First-principles data

Formula & Space group & Case & Functional & Remark & Specific surface energy [J/m^2] \\
\hline
orthorhombic Ti3Ru6AlSi2(121) & Immm & - & r2SCAN & - & 3.0 \\
triclinic Cs6Pb5GaBr18(011) & P-1 & - & r²SCAN+rVV10 & - & 0.2 \\
tetragonal CrNb4S4(210) & I4/m & - & r2SCAN & - & 0.9 \\
Ho15Ga29Sb & Cm & (110) surface & r2SCAN & - & 1.3 \\
Al8As6S3 & Cmc21 & (130) surface & r²SCAN+rVV10 & - & 0.8 \\
Ga3Te2S & Cm & (133) surface & r²SCAN+rVV10 & may be polar & 0.5 \\
orthorhombic ErRh3Ge2(101) & Imma & alternative termination & r2SCAN & - & 1.5 \\
Pb15CrS32 & I4 & (112) surface & r2SCAN & - & 0.3 \\